First-principles data

formula  symmetry  method  result
CsPaH2F8  P-3  r2SCAN shifted to the HSE06 gap  ordinary refractive index at 589 nm 1.45; refractive index nc at 589 nm 1.49
LaTbS3  Pnma  r2SCAN shifted to the HSE06 gap  na(589 nm) 2.80; RI at 589 nm (along b) 2.82; refractive index nc at 589 nm 2.85
BiGeF7  P2_1  r2SCAN shifted to the HSE06 gap + SOC  RI at 589 nm (along b) 1.62; 589 nm refractive index along an indicatrix axis inclined at 31° to a 1.62; principal index of refraction at λ = 589 nm with vibration direction 41° from c 1.64
Na3WO3N  Pmn2_1  r2SCAN shifted to the HSE06 gap  na(589 nm) 1.72; RI at 589 nm (along b) 1.72; refractive index nc at 589 nm 1.90